r2SCAN predicts that Al₄CdGa₄Li₃Ti₄ (Fmm2) has a calculated band gap of 0.00 eV.

MS-B86bl predicts that W_Sc (14-fold site) in Cu₂GaPtSc₄ (R3̄m) (1-in-16 replacement) (remark: doubtful: it includes the strain energy of another functional's geometry) has a substitution energy of 2.79 eV.

PBEsol predicts that Zn_Al (12-fold site) in Al₄Np (C2/c) (1-in-24 replacement) (remark: not the ground state) has a density of states within about 0.4 eV of the Fermi level of 1.481 states/eV per atom, a spin polarisation near the Fermi level of 68.70 %, a net spin moment of the cell of 24.54 μB and a largest spin moment on one atom of 3.451 μB.

LDA predicts that a neutral Ti vacancy in Ti4P3 (I-43d) (28-atom cell) has a density of states within about 0.4 eV of the Fermi level of 0.653 states/eV per atom.

HSE03 gives P_Al⁰ in ordered In₀.₇₅Al₀.₂₅P₀.₇₅As₀.₂₅ (Pmm2) (cell size N_atoms = 32) a calculated widest gap near the Fermi level of 0.522 eV and a calculated gap between filled and empty levels of 0.522 eV.

r2SCAN+rVV10 gives the (001) face of CoNi₄ (I4/m) (film thickness 3.5 Å) a calculated band gap of 0.00 eV.

GFN1-xTB (tight binding) predicts that N substituting for S (site 4 of 7) in NbW3S7Te (P3m1) (1 in 21) has a density of states within about 0.4 eV of the Fermi level of 0.412 states/eV per atom.

r2SCAN predicts that Y_Zn⁰ (14-fold site) in MgY₃Zn₄ (R3̄m) (cell size N_atoms = 32) has a density of states within about 0.4 eV of the Fermi level of 0.642 states/eV per atom.

PET-OMAD-S (machine-learned potential) predicts that HfTiBi (Pnma) has a lowest optical phonon at the zone centre (negative if imaginary) of 56.83 cm⁻¹.

PBEsol predicts that P_Si (next to 2 Ge and 2 Si) in ordered Ge₀.₃₇₅Si₀.₆₂₅ (P4̄m2) (1-in-20 replacement) has a substitution energy of 0.25 eV.

PBEsol gives Al₁₂CdIn₁₁N₂₄ (Amm2) (remark: doubtful: the moment doesn't fit the electron count, so bands are partly filled on this k-mesh) a largest spin moment on one atom of 0.149 μB.

HSEsol gives the (101̄0) face of La₃Mg₃PdPt₂ (P6̄2m) (film thickness 13.2 Å) a density of states within about 0.2 eV of the Fermi level of 0.647 states/eV per atom.

HSE06 predicts that Ga_Zn in ordered Cd₀.₅Zn₀.₅Se₀.₅Te₀.₅ (Pmn2₁) (1-in-8 replacement) has a calculated widest gap near the Fermi level of 0.886 eV and a calculated gap between filled and empty levels of 0.000 eV.

r2SCAN gives AuMg₄PdPt₂ (R3̄m) a lattice constant a of 4.489 Å and a lattice constant c of 22.02 Å.

r2SCAN+rVV10 gives Pd_Ni in BNi₂Sc (P3₂12) (1-in-18 replacement) a substitution energy of -0.08 eV.

optPBE-vdW predicts that Co_Sr⁰ in melilite-type CoGe₂O₇Sr₂ (48-atom cell, chemical potentials of the pure elements) (remark: doubtful: it includes the strain energy of another functional's geometry) has a formation energy of 6.98 eV.

r2SCAN predicts that RhRuTi₂ (Fm3̄m) has a volume of 14.5 Å³/atom.

N12 predicts that the (100) face of ordered In₀.₂Ga₀.₈As₀.₈Sb₀.₂ (Imm2) (film thickness 6.2 Å) (remark: doubtful: it includes the strain energy of another functional's geometry) has a surface energy of 0.54 J/m2.

r2SCAN+rVV10 predicts that an atomically thin sheet of HfTe₅ (Cm) (number of layers: 2) has an ionization energy of 4.88 eV.

HSE06 gives As_P in α-GeO₈P₂Sr (1-in-8 replacement) a calculated widest gap near the Fermi level of 6.210 eV and a calculated gap between filled and empty levels of 6.210 eV.

optB88-vdW predicts that the (100) face of AlPd₂Sr₂ (Fdd2) (film thickness 7.7 Å) (remark: doubtful: it includes the strain energy of another functional's geometry) has a surface energy of 0.94 J/m2.

PBEsol predicts that the (110) surface of Fe3Co2Pd (P4/mmm) (5.8 Å film) (remark: doubtful) has a spin polarisation near the Fermi level of -58.71 %.

PET-OMAD-S (machine-learned potential) gives the (001) surface of Rh2In9 (P21/c) (14.5 Å film) a surface energy of 0.88 J/m2.

PBEsol predicts that Lu2BiO2 (I4/mmm) has a density of states within about 0.2 eV of the Fermi level of 0.107 states/eV per atom, a shear modulus (Hill average) of 37.10 GPa, a Young's modulus (Hill average) of 96.27 GPa, an elastic constant C11 of 147.3 GPa, an elastic constant C12 of 84.24 GPa and an elastic constant C13 of 35.42 GPa.